HISS run on Si dangling bond (backed by three O) with added SH near the interface of SiO2 on Si(110), d_int = 4.3 Å (in a-SiO₂, from interface #2) (remark: one site in one model; the site was built around H, so may be tight; a lower structure may be missing; not checked against measurements) finished: passivation reaction energy (negative if exothermic) exchanging atoms with orthorhombic S8 and H2 molecules (Fermi level at mid-gap of Si) = -2.12 eV, ΔE_pass (from H₂S, 1/2 H₂ released, EF at Si midgap, negative if exothermic) = -1.63 eV